{"compound": "VAu4", "space_group": "C2/m", "system": "+3% biaxial strain in the (100) plane", "method": "MACE-MPA-0 (machine-learned potential)", "ΔE vs. the undeformed cell [meV per atom]": 11.85, "mean in-plane stress σ_∥ (positive = tensile) [GPa]": 3.376}
{"compound": "monoclinic RuCo6", "space_group": "C2/m", "system": "(100) biaxial strain, ε = +0.5%", "method": "MACE-MPA-0 (machine-learned potential)", "ΔE vs. the undeformed cell [meV per atom]": 0.547, "mean in-plane stress σ_∥ (positive = tensile) [GPa]": 1.523}
{"compound": "C10H10O2S2", "space_group": "C2/c", "system": "+0.75% biaxial strain in the (010) plane", "method": "r²SCAN+rVV10", "ΔE vs. the undeformed cell [meV per atom]": 0.126, "mean in-plane stress σ_∥ (positive = tensile) [GPa]": 0.238}
{"compound": "monoclinic Na2ScTiO4", "space_group": "P2/m", "system": "(001) biaxial strain, ε = +1.6%", "method": "r2SCAN", "remark": "doubtful", "ΔE vs. the undeformed cell [meV per atom]": 5.071}
{"compound": "NiCuAl4", "space_group": "P3m1", "system": "-2% biaxial strain in the (10-10) plane", "method": "PBEsol", "remark": "doubtful", "ΔE vs. the undeformed cell [meV per atom]": 7.248}
{"compound": "rhombohedral PbTaNbV2O11", "space_group": "R3m", "system": "(0001) biaxial strain, ε_∥ = +2%, ε_⊥ = 0", "method": "PBEsol", "ΔE vs. the undeformed cell [meV per atom]": 7.371, "mean in-plane stress σ_∥ (positive = tensile) [GPa]": 4.141}
{"compound": "Co3PtNi2", "space_group": "P2/m", "system": "+0.75% uniaxial strain along [010]", "method": "PET-OMat-S (machine-learned potential)", "ΔE vs. the undeformed cell [meV per atom]": 0.619, "applied uniaxial stress (σ > 0 for tension) [GPa]": 2.162}
{"compound": "tetragonal ordered Cd0.4Hg0.4Zn0.2Se", "space_group": "I-4m2", "system": "uniaxial strain ∥ [001]: -2%", "method": "N12", "ΔE vs. the undeformed cell [meV per atom]": 1.063, "applied uniaxial stress (σ > 0 for tension) [GPa]": -0.549}
{"compound": "CdSiO3", "space_group": "P21/c", "system": "-1% uniaxial strain along [010]", "method": "r2SCAN", "ΔE vs. the undeformed cell [meV per atom]": 0.684, "applied uniaxial stress (σ > 0 for tension) [GPa]": -1.722}
{"compound": "orthorhombic TiSiO4 (titanium orthosilicate)", "space_group": "Pmmm", "system": "(001) biaxial strain, ε = -3%", "method": "rigid-ion Morse (force field)", "ΔE vs. the undeformed cell [meV per atom]": 33.12, "mean in-plane stress σ_∥ (positive = tensile) [GPa]": -19.85}
{"compound": "tetragonal ordered Sn0.2Si0.8", "space_group": "I-4m2", "system": "(001) biaxial strain, ε = -1%", "method": "GFN1-xTB (tight binding)", "ΔE vs. the undeformed cell [meV per atom]": 1.662, "mean in-plane stress σ_∥ (positive = tensile) [GPa]": -1.108}
{"compound": "TaV5Rh2", "space_group": "P-4m2", "system": "+1% biaxial strain in the (001) plane", "method": "PBEsol", "ΔE vs. the undeformed cell [meV per atom]": 3.887, "mean in-plane stress σ_∥ (positive = tensile) [GPa]": 4.703}